Calculated properties

Ti3Mn [Immm]; HSE; enthalpy of formation 0.19 eV atom⁻¹
indium gallium antimonide (In3GaSb4) [I-42m]; r²SCAN; average volume per atom 33.5 Å3/atom